Computed values

r2SCAN + Landauer transport gives the Σ33 (714)[11-2] symmetric tilt grain boundary in CsCl-type RhAl (remark: this method missed its lab check on pure metals' clean boundaries; may not be converged) a specific resistance of 3.72 fΩ m², a mean electron reflection probability of 61.6 % and a Landauer conductance per area of 0.1654 ×10¹⁵ S/m².